surface of dried amorphous SiO2, with exposed Si atoms under strain and 1.4 free OH per square nanometre, O atom (in C3H5O2; bonded to C) of reacted EtCOOH (split into C3H5O2 (on Si) and H (on O)), coverage 0.69 per nm²
functional: HSE06 ΔSCF on r2SCAN+rVV10 geometries
remark: not checked against measurements; one small patch, and a learned potential made the glass; the surface is metastable, as it has a lower form; other products may be lower
core-level O 1s binding-energy shift (relative to O bonded to C in gaseous EtCOOH): -0.03 eV

amorphous InGaZnO4 (cooled at 3 K/ps), O atom (bonded to 1 Ga and 3 Zn; 2.73 Å from the defect) at interstitial H (charge -1; as H on metal; nearest metals Ga at 1.7 Å, Zn at 1.8 Å, Ga at 2.5 Å, In at 2.9 Å and In at 3.2 Å)
functional: LAK on r2SCAN geometries
remark: such values missed their lab check; a learned potential made the glass; usually not the lowest form at this charge
quadrupole coupling C_Q of ¹⁷O: -3.15 MHz